DFT results

Pd-Au-Sn compound PdAu₂Sn₆, (100) slab, approximately 10 Å thick, indexed in the ordered unit cell, with In on the outermost Sn sites by DFT-r2SCAN → N(E) within ~0.2 eV of EF 0.327 states/eV per atom
Pt-Ag compound Pt₈Ag (P-31m), (0001) face, 13.6 Å slab by MS1 (remark: doubtful) → N(E) within ~0.2 eV of EF 1.527 states/eV per atom
LiCe₂O₃H(100) surface (Immm), 3.4 Å slab by BEEF-vdW → N(E) within ~0.2 eV of EF 1.129 states/eV per atom, degree of spin polarisation around EF 81.33 %, largest local spin magnetic moment μ_spin 0.896 Bohr magnetons
V-Ru compound V₁₁Ru (Immm), (001) face, 18.7 Å slab by r2SCAN+SOC → N(E) within ~0.2 eV of EF 1.248 states/eV per atom
silver thallium oxide (AgTlO₂) (R-3m) by BLYP → N(E) within ~0.2 eV of EF 0.245 states/eV per atom, mean Fermi speed 2.151 10⁵ m/s
Ca3Sn (P63/mmc) by r2SCAN-L → N(E) within ~0.2 eV of EF 0.328 states/eV per atom
Ti-Pt-Cu compound Ti₂Pt₃Cu₃ (R32) by DFT-r2SCAN → N(E) within ~0.2 eV of EF 0.398 states/eV per atom
Ta-W-Mo compound Ta₃WMo₂, (100) slab, approximately 9 Å thick, indexed in the ordered unit cell, with Nb on the outermost Mo sites by DFT-r2SCAN (remark: doubtful) → N(E) within ~0.2 eV of EF 0.901 states/eV per atom
Cr2Rh3 (I4/mmm), (001) surface, 9.1 Å film by DFT-PBEsol → N(E) within ~0.2 eV of EF 1.225 states/eV per atom
Mo-Rh compound MoRh (P4/mmm), (110) face, 5.8 Å slab by DFT-r2SCAN → N(E) within ~0.2 eV of EF 1.149 states/eV per atom
TaNbC (P3m1), (11-20) surface, 7.8 Å film by DFT (LDA) → N(E) within ~0.2 eV of EF 0.619 states/eV per atom
TaMn (Pm-3m), (110) surface, 12.8 Å film by optPBE-vdW → N(E) within ~0.2 eV of EF 0.800 states/eV per atom
lanthanum hafnium germanide (LaHfGe₃) (P6₃/mmc) by DFT-HSE06 → N(E) within ~0.2 eV of EF 0.191 states/eV per atom
In₂SbSe (P4/mmm) by DFT-HSE06 → N(E) within ~0.2 eV of EF 0.270 states/eV per atom, mean Fermi speed 10.77 10⁵ m/s
ruthenium nickel silicide (Ru₄NiSi₅) (C2/m) by TM → N(E) within ~0.2 eV of EF 0.531 states/eV per atom
Zr₄CuSe₄S₄(001) surface (F-43m), 5.2 Å slab by DFT-PBEsol → N(E) within ~0.2 eV of EF 0.465 states/eV per atom